DFT results

compound  space group  case  theory  density of states within about 0.2 eV of the Fermi level [states/eV per atom]
Ti5NbAl6  Immm  (001) surface, 17.8 Å film  r2SCAN  0.735